DFT results

Formula; Space group; Theory; Remark; Maximum zone-center phonon frequency (no LO-TO splitting) [cm^-1]
Mg4HgSe2Te3; Imm2, no. 44; r2SCAN meta-GGA; without LO-TO splitting; 296
BiSbSeTe2; C2/m, no. 12; r2SCAN+D3(BJ); without LO-TO splitting; 171